Simulation summary

Formula & Space group & Theory & Ti spin magnetic moment m$_s$ [μ_B] & Ni spin magnetic moment m$_s$ [μ_B] \\
\hline
Ti4Ni2O & Fd-3m & vdW-DF2 & 0.16 & 0.09 \\